Computed values

Q: What does DFT-PBEsol give for Pt9CuZn2 (space group P4/mmm)?
A: The elastic tensor component C33 is 322.4 GPa, the elastic tensor component C44 is 106.0 GPa and the polycrystalline Poisson's ratio ν (Hill average) is 0.353.